DFT results

r²SCAN predicts that Ca3Rh6As5 [Pmmn] has a d_NN(Rh–As) of 2.39 Å and a d_NN(Ca–As) of 2.97 Å. r²SCAN predicts that Ir1 Pd1 Zr6 [#139] has a d_NN(Zr–Ir) of 2.86 Å, a d_NN(Zr–Pd) of 2.86 Å and a shortest Zr–Zr distance of 3.13 Å. r2SCAN+rVV10 predicts that K2 La1 Pu1 Se4 [#10] has a d_NN(Pu–Se) of 2.95 Å, a d_NN(La–Se) of 3.01 Å and a d_NN(K–Se) of 3.29 Å. r²SCAN predicts that B2 Co5 Hf2 Mn1 [#127] has a d_NN(Co–B) of 2.09 Å, a d_NN(Hf–B) of 2.51 Å and a d_NN(Mn–Co) of 2.52 Å. r²SCAN predicts that BiCu6Se6 [Pnma] has a d_NN(Cu–Se) of 2.35 Å and a d_NN(Bi–Se) of 2.74 Å. r²SCAN predicts that Ag1 Ga5 [#65] has a d_NN(Ag–Ga) of 2.87 Å and a shortest Ga–Ga distance of 2.88 Å. r²SCAN predicts that Na1 O3 Rb1 Sn1 [#15] has a d_NN(Sn–O) of 1.93 Å, a d_NN(Na–O) of 2.27 Å and a d_NN(Rb–O) of 2.90 Å. r²SCAN gives WCoNi [Imm2] a d_NN(Co–Ni) of 2.51 Å and a d_NN(W–Ni) of 2.54 Å. r²SCAN gives Si3 Ti4 V1 [#140] a shortest Si–Si distance of 2.45 Å, a shortest V–V distance of 2.45 Å, a d_NN(V–Si) of 2.48 Å and a d_NN(Ti–Si) of 2.60 Å. r²SCAN predicts that Ba2 Ca1 N4 Os1 [#59] has a d_NN(Os–N) of 1.79 Å, a d_NN(Ca–N) of 2.25 Å and a d_NN(Ba–N) of 2.81 Å. r2SCAN+rVV10 gives plutonium tetrafluoride (PuF4) [#69] a d_NN(Pu–F) of 2.17 Å. r²SCAN gives La2Ir2Al [Cmce] a d_NN(Ir–Al) of 2.55 Å and a d_NN(La–Ir) of 3.02 Å.